Computed values

Within HSE06 hybrid DFT, a substitutional Au impurity in C in Fd-3m, cubic (charge -2, spin 1/2, about Cs symmetry, nucleus: Au with 7 C at 1.91 to 2.53 Å, part of the defect, 1.92 Å from the atom with the most spin) (remark: transition-metal guests' couplings missed their lab check; the orbital term is left out, and may be large) is found to have a smallest-magnitude principal value of the ¹⁹⁷Au hyperfine tensor of 27.3 MHz, an intermediate-magnitude principal value of the ¹⁹⁷Au hyperfine tensor of -85.8 MHz, an A(¹⁹⁷Au) principal value (largest in magnitude) of -89.5 MHz and a core-polarization term of ¹⁹⁷Au A_iso of -22.2 MHz.
Au on Si's site next to interstitial Na in diamond cubic Si in Fd-3m (charge +1, spin 1/2, about Cs symmetry, nucleus: Au with 4 Si at 2.42 to 2.49 Å and 1 Na at 2.68 Å, part of the defect, 2.42 Å from the atom with the most spin) was studied in HSE06 hybrid DFT (remark: transition-metal guests' couplings missed their lab check; the ground state is unsure), where its smallest-magnitude principal value of the ¹⁹⁷Au hyperfine tensor equals 0.97 MHz, its intermediate-magnitude principal value of the ¹⁹⁷Au hyperfine tensor equals -44.1 MHz, its A(¹⁹⁷Au) principal value (largest in magnitude) equals -62.1 MHz and its core-polarization term of ¹⁹⁷Au A_iso equals -1.24 MHz.